Computed values

[RPBE//r2SCAN+rVV10] hydroxylated monoclinic HfO₂(1̄11) surface with terminal and bridging OH densities of 2.3 and 2.3 nm⁻², respectively, reaction O-H* + O-Hf(OtBu)3* → (O)2Hf(OtBu)2* + tBuOH (later ligand exchange; following O-H* + Hf(OtBu)4 → O-Hf(OtBu)3* + tBuOH; the grafted Hf is bonded to two O of the surface), 1.31 nm² cell (remark: not checked against measurements): ΔEr at the best site identified, products at infinite separation = 0.29 eV
[r2SCAN meta-GGA] normal spinel MgAl₂O₄, Ba-for-Al substitution (BaAl): unpaired-electron count n_unp at a net charge of 0 = 1, unpaired-electron count n_unp at a net charge of -1 = 0.0
[RPBE//rev-vdW-DF2] SiH₂Cl₂* → SiH₂Cl* + Cl* on Ni/Si-terminated NiSi(111) with 1.9 (Cp) per nm² already adsorbed, 1.54 nm² cell (remark: an adsorbed state may be short-lived; getting through the layer probably has a higher barrier; only an estimate, as no saddle converged; the reactant is unbound in this method, so this means little): activation energy from the adsorbed reactant = 0.23 eV
[HSE06 hybrid DFT] an O vacancy with added N near the interface of amorphous HfO2 on amorphous Al2O3, 0.1 Å into the amorphous Al2O3 from interface 1 (remark: one site in one model): total spin magnetization in charge state 0 = 1 Bohr magnetons, d(N–Al), shortest bond of the N atom, q = 0 = 1.873 Å, partial charge of the nitrogen atom from intrinsic atomic orbitals, charge state 0 = -0.73 e, largest Hirshfeld-projected spin on any one atom, an N atom, charge state 0 = 0.72 Bohr magnetons
[HSE06 hybrid DFT] zircon (ZrSiO₄), N-for-O substitution complexed with a F-for-O substitution (NO–FO), charge -1, spin 1/2, about Cs symmetry, nucleus: F with 1 Si at 1.67 Å and 2 Zr at 2.26 to 2.57 Å, part of the defect, 2.26 Å from the atom with the most spin (remark: this charge is never the stable one; in a test radical the isotropic part was over 25% off the all-electron value): isotropic ¹⁹F hyperfine coupling constant = -11.8 MHz, anisotropic ¹⁹F hyperfine constant b (A∥ = a + 2b) = 16.2 MHz
[transition-state theory on RPBE//r2SCAN+rVV10] H/Si(110) surface, H-covered everywhere but the reaction site, reaction SiCl4(g) → SiCl3* + Cl* (dissociative adsorption) at two top atoms that face each other across a trough (bare Si and bare Si), 1.25 nm² cell (remark: r2SCAN+rVV10 missed its lab check on barriers): log₁₀ of the rate of crossing the barrier from the gas, per free site, in s⁻¹, at p = 1 Torr and T = 400 °C = -5.7, log₁₀ of the rate of crossing the barrier from the gas, per free site, in s⁻¹, at p = 1 Torr and T = 600 °C = -3.9, log₁₀ of the rate of crossing the barrier from the gas, per free site, in s⁻¹, at p = 1 Torr and T = 800 °C = -2.7, log₁₀ of the rate of crossing the barrier from the gas, per free site, in s⁻¹, at p = 1 Torr and T = 1000 °C = -1.9
[r2SCAN+rVV10] pyridine adsorbed on Ge(111), with one Cl on each top Ge atom, coverage 0.80 per nm², intact: Bader net charge on the adsorbed molecule or its fragments = 0.03 e, adsorption-induced vacuum level shift = -0.18 eV
[HISS] 4H-SiC, C self-interstitial complexed with a S-for-C substitution (Cᵢ–S_C), on the hexagonal site of C, net spin 1 μB at charge +1 and 0 μB at charge 0, in a metastable form at charge 0 (remark: such values missed their lab check): relaxation energy in charge state +1, from the equilibrium geometry of charge state 0 = 0.71 eV, Huang–Rhys factor for lattice relaxation after the charge-state change 0 → +1, evaluated in charge state +1 = 17, effective mode energy in charge state +1, one-dimensional +1/0 configuration coordinate = 39 meV, relaxation energy in charge state 0, from the equilibrium geometry of charge state +1 = 0.56 eV, Huang–Rhys factor for lattice relaxation after the charge-state change +1 → 0, evaluated in charge state 0 = 11, effective mode energy in charge state 0, one-dimensional +1/0 configuration coordinate = 47 meV
[r2SCAN+rVV10] unsupported (001) nanosheet comprising 6 cationic layers of antipolar Pbca-Hf₀.₅Zr₀.₅O₂, indexed on a 10.0 × 5.2 × 5.1 Å cell, Hf and Zr in alternate planes, bare, doped with 1 Ge for Hf per 53 Å² cell, dopants in the middle layers (remark: not checked against measurements): mean Ge ECoN = 5.7, mean Ge bond distance = 1.934 Å, average Bader effective charge of Ge = 2.48 e, change in bond vectors far from the dopant atoms (mean) = 0.04 Å
[HSE06 hybrid DFT] tetragonal Al₂SbAs in P4̄m2, Pd-for-Al substitution (PdAl), an ordered alloy (remark: a charge may not be stable): q_min (lowest stable charge state) = -2 e
[rev-vdW-DF2] bare (11̄02) surface of α-Al₂O₃, ordered monolayer of the amine C18H39N (R-NH2 → RNH2*, R = octadecyl), 2.74 molecules per nm², 2 per cell: n(gauche) for the tail bonds = 0 per cell, mean number of adsorbate–substrate bonds = 1 per molecule, mean bonding distance between nitrogen in the molecule and aluminum in the surface = 2.01 Å
[RPBE] isolated Fe adatom on Zr(0001) (remark: the same calculation in r2SCAN+rVV10 missed its lab check on barriers; the adatom is metastable, as it's lower once it enters or rearranges the surface; functionals disagree on its spin; the slab's magnetism may be an artefact): hopping barrier along the easiest diffusion direction = 0.231 eV
[r2SCAN on HSE06 geometries] c-BN, Mg-for-B substitution complexed with a Be-for-B substitution (MgB–BeB), charge -1, spin 1/2, about Cs symmetry, nucleus: B with 4 N at 1.53 to 1.57 Å, 2.75 Å from the atom with the most spin, mean of 2 alike (remark: in a test radical the isotropic part was over 25% off the all-electron value): isotropic component of the boron-11 hyperfine interaction = -6.95 MHz, b(¹¹B) (A∥ = a + 2b) = 0.74 MHz
[ωB97M-V//ωB97X-D3(BJ)] the product complex of the gas-phase ligand exchange Ta(CH3)Cl4 + Al(CH3)3 → Ta(CH3)2Cl3 + Al(CH3)2Cl, singlet (remark: not checked against measurements): enthalpy relative to the separated reactants at 298 K = -100.8 kJ/mol
[rev-vdW-DF2] SiH₃SiH₂SiH₂(ads) on NiSi₂(111) with Si termination and a precoverage of 15.6 Si/nm², 1.15 nm² cell (remark: the surface itself rearranges; the layer rearranges into a lower form than its reference): nearest-neighbor distance from adsorbate Si to surface Si = 2.35 Å, longest intra-adsorbate Si-H bond length = 1.50 Å, Si–Si bond distance in the adsorbate = 2.35 Å
[HSE06 hybrid DFT] wurtzite AlN in P6₃mc, W-for-Al substitution (WAl), charge +2, spin 1/2, about Cs symmetry, nucleus: Al with 4 N at 1.87 to 1.96 Å, 3.23 Å from the atom with the most spin (remark: the isotropic part lacks core polarization): aluminum-27 A-tensor principal value closest to zero = 22.4 MHz, aluminum-27 A-tensor principal value ranked second by magnitude = 22.9 MHz, principal ²⁷Al hyperfine coupling of largest magnitude = 31.3 MHz
[r2SCAN+rVV10//rev-vdW-DF2] reaction Ru(EtCp)2* → Ru(EtCp)* + (EtCp)* on Ru(0001) precovered with 3.8 CO per nm², 1.59 nm² cell (remark: the same calculation in rev-vdW-DF2 missed its lab check on clean surfaces' barriers; the saddle is mainly another motion than the bond's breaking): activation energy from the adsorbed reactant = 1.23 eV
[r2SCAN+rVV10 on rev-vdW-DF2 geometries] Ni(111) (clean surface), ordered monolayer of the thiol C18H38S (R-SH → RS* + ½ H2, R = octadecyl) (remark: this kind of calculation missed its lab check): grafting density giving the lowest per-molecule energy (of 3.85, 4.81 and 5.5) = 5.50 molecules/nm²
[r2SCAN with HSE06 band edges + a hydrogenic model with r2SCAN's band mass] cubic GaAl₃P₄ in P4̄3m, Sn-for-Ga substitution (SnGa), an ordered alloy (remark: not converged with the cell's size; this method missed its lab check): transition level ε(0/+1) measured from the VBM = 2.16 eV, transition level ε(0/+1) measured down from the CBM = 0.15 eV
[r2SCAN on r2SCAN+rVV10 geometries] borophosphosilicate glass with a 3:2:14 molar ratio of boron to phosphorus to silicon (model composition Si₂₈B₆P₄O₇₅), reaction P-O + HCl → P-Cl + H-O of one molecule with one P-O bond, at one 1.56 Å bond picked for a low transition state, with the attacked P bonded to 4 O, and the leaving O to 1 P and 1 Si at an angle of 134° to the bond (remark: the same calculation in r2SCAN+rVV10 missed its lab check on reaction energies; the glass is a bond-switching model): net reaction energy E_rxn (reference: molecule in vacuum and empty glass matrix, negative values favorable) = 0.93 eV
[HSE06 on r2SCAN geometries] amorphous In-Ga-Zn oxide (In:Ga:Zn = 1:3:6), O atom (bonded to 4 Zn; to 5 Zn without the defect; 2.79 Å from the defect) at an O vacancy (charge +2; the missing O was bonded to 1 Ga and 3 Zn; nearest metals Zn at 2.0 Å, Zn at 2.1 Å, Zn at 2.1 Å, Ga at 2.5 Å and Zn at 3.2 Å) (remark: such values missed their lab check; a learned potential made the glass): ¹⁷O quadrupolar coupling constant C_Q = 3.37 MHz
[r2SCAN ΔSCF on r2SCAN+rVV10 geometries] α-cristobalite SiO₂(101) with OSiMe3 and OH coverages of 2.4 and 2.4 nm⁻², C atom (in a molecule with no bond to the surface; bonded to 3 H and C; 0.5 Å below the adsorbate-free surface's top heavy atom) of intact adsorbed Hf(MeCp)2Me(OMe), coverage 0.61 per nm² (remark: not checked against measurements; one of several forms of this termination): core-level C 1s binding-energy shift (relative to C bonded to 3 H and C in gaseous Hf(MeCp)2Me(OMe), 1.50 Å from its heavy neighbour) = -1.44 eV, initial-state part of the C 1s shift (relative to C bonded to 3 H and C in gaseous Hf(MeCp)2Me(OMe), 1.50 Å from its heavy neighbour) = -0.56 eV, final-state (screening) part of the C 1s shift (relative to C bonded to 3 H and C in gaseous Hf(MeCp)2Me(OMe), 1.50 Å from its heavy neighbour) = -0.88 eV
[HSE06 on r2SCAN geometries] amorphous In-Zn oxide (In:Zn = 2:1), O atom (bonded to 1 In and 2 Zn; 2.92 Å from the defect) at interstitial H (charge +1; as a hydroxyl; nearest metals Zn at 2.5 Å, In at 2.6 Å, In at 2.6 Å, Zn at 2.7 Å and In at 2.8 Å) (remark: such values missed their lab check; a learned potential made the glass): ¹⁷O quadrupolar coupling constant C_Q = 4.09 MHz
[DFT-LDA] Sr+Ti co-substituted rocksalt GaN (cation-site fractions: 4.17% Sr, 4.17% Ti), stress-free, one quasi-random Ga44Sr2Ti2N48 cell (remark: the same calculation in r2SCAN+rVV10 missed its lab check): energy relative to the wurtzite phase = 757.4 meV per formula unit